{"formula": "In₄Al₃P₂As₅", "sg": "#1", "case": "tin substituting for arsenic (site 2 of 5), 1 in 10", "xc": "DFT-LDA", "remark": "doubtful: it includes the strain energy of another functional's geometry", "ΔE_sub [eV]": 1.5}
{"formula": "CoCuInBi (010)", "sg": "#26", "case": "5.5 Å film", "xc": "PBEsol+SOC", "magnetization M [μ_B/atom]": 0.2}
{"formula": "CuAl₅ (101)", "sg": "#123", "case": "8.2 Å film", "xc": "HSE", "work function Φ [eV]": 3.9}
{"formula": "ScInS₃", "sg": "#11", "xc": "GW (G₀W₀@r²SCAN)", "calculated band gap Eg [eV]": 3.4}
{"formula": "NaSr₃Sb₂H (100)", "sg": "#71", "case": "9.4 Å film", "xc": "GGA-PBEsol", "calculated direct gap Eg,dir [eV]": 0.258}
{"formula": "In₄Sn₄BiSb₃", "sg": "#156", "xc": "MACE-MPA-0 (machine-learned potential)", "C44 [GPa]": 21.89, "highest phonon frequency at q = 0 for the cell used in the calculation [cm-1]": 114.0, "E_mix (ref. InSnSb and InSnBi, both P3m1) [meV atom⁻¹]": 1.702, "Voigt-Reuss-Hill Poisson ratio ν_VRH": 0.317, "longitudinal acoustic velocity (polycrystalline average) [km/s]": 2.616, "polycrystalline transverse sound velocity [km/s]": 1.354}
{"formula": "Sc₂Ru₃Al", "sg": "#65", "xc": "rev-vdW-DF2", "electronic density of states near the Fermi level (within about 0.2 eV) [states/eV per atom]": 0.842}
{"formula": "hexagonal CdTe", "case": "gallium substituting for cadmium, 1 in 18", "xc": "HSE", "remark": "doubtful", "ΔE_sub [eV]": 1.3}
{"formula": "TaSn₂Pt₂Se₁₀", "sg": "#164", "case": "neutral tantalum on the platinum site, 45-atom cell, from the pure elements", "xc": "PET-MAD-S 1.6 (machine-learned potential)", "remark": "doubtful: it includes the strain energy of another functional's geometry", "defect formation energy [eV]": -0.6}
{"formula": "Cd2MgZn3S6", "sg": "Pm", "xc": "GGA-PBEsol", "hole effective mass mh* harmonically averaged over directions [mₑ]": 0.457, "E_mix (ref. CdZn₂S₃ and CdMg₂S₃, both R3m) [meV atom⁻¹]": 4.616}
{"formula": "Rh₃Pt", "sg": "#139", "case": "neutral interstitial oxygen atom, 32-atom cell, Pt-rich", "xc": "GGA-PBEsol", "defect formation energy [eV]": 1.7}
{"formula": "BaRh₆Ge₄", "sg": "#187", "case": "neutral rhodium monovacancy (5-fold site), 33-atom cell", "xc": "r²SCAN+D3(BJ)-ATM", "electronic density of states near the Fermi level (within about 0.4 eV) [states/eV per atom]": 0.383}
{"formula": "BaSrSH₂", "sg": "#12", "xc": "DFT-LDA", "remark": "doubtful: it includes the strain energy of another functional's geometry", "formation energy [eV/atom]": -1.3}
{"formula": "TiFe₂Al", "sg": "#123", "case": "neutral titanium monovacancy, 32-atom cell, from the pure elements", "xc": "r²SCAN", "remark": "doubtful", "defect formation energy [eV]": 2.7}
{"formula": "In₇Te₁₀", "sg": "#155", "case": "iron substituting for indium (site 1 of 3), 1 in 14", "xc": "HSE", "remark": "doubtful", "calculated widest band gap in the vicinity of the Fermi level [eV]": 0.693, "calculated energy separation between the highest filled and lowest empty states [eV]": 0.602}
{"formula": "MnRuIrGe (110)", "sg": "#216", "case": "8.5 Å film", "xc": "HSE", "remark": "doubtful: it includes the strain energy of another functional's geometry", "surface energy [J/m^2]": 2.0}
{"formula": "Fe₈Co₂Si (100)", "sg": "#12", "case": "13.7 Å film", "xc": "GGA-PBEsol", "magnetization M [μ_B/atom]": 2.0}
{"formula": "ZnInAlTe4", "sg": "I-4", "case": "Tl substituting for In, 1 in 8", "xc": "HSE", "calculated widest band gap in the vicinity of the Fermi level [eV]": 1.496, "calculated energy separation between the highest filled and lowest empty states [eV]": 1.496}
{"formula": "B4 ZnO", "case": "tellurium substituting for oxygen, 1 in 24", "xc": "SCAN+rVV10", "remark": "doubtful: it includes the strain energy of another functional's geometry", "ΔE_sub [eV]": 4.8}
{"formula": "MnNiSn", "sg": "#194", "xc": "PET-OMat-S (machine-learned potential)", "frequency of the lowest Γ-point optical mode (negative values denote imaginary frequencies) [cm-1]": 50.12}
{"formula": "ZrNbSn", "sg": "#139", "case": "antimony substituting for tin, 1 in 10", "xc": "r²SCAN", "unit-cell parameter a [Å]": 4.052, "c-axis lattice parameter [Å]": 15.53, "average nearest-neighbor distance at the 9-coordinate dopant site [Å]": 2.925, "atomic volume change ΔΩ/Ω0 [%]": -0.050}
{"formula": "La₂AgGa₁₀", "sg": "#12", "case": "indium substituting for gallium (site 1 of 4), 1 in 40", "xc": "GGA-PBEsol", "electronic density of states near the Fermi level (within about 0.4 eV) [states/eV per atom]": 0.308}
{"formula": "La₂NiGa₆ (110)", "sg": "#225", "case": "6.2 Å film", "xc": "r²SCAN", "nearest-neighbor distance averaged over all atoms [Å]": 2.592, "slab thickness between the outermost nuclei [Å]": 5.687, "min. internuclear distance [Å]": 2.316}
{"formula": "MoIr₂", "case": "(001) slab, about 11 Å thick ({0001} on the underlying hexagonal axes), with Ni for the outermost Ir", "xc": "GGA-PBEsol", "electronic density of states near the Fermi level (within about 0.2 eV) [states/eV per atom]": 0.976}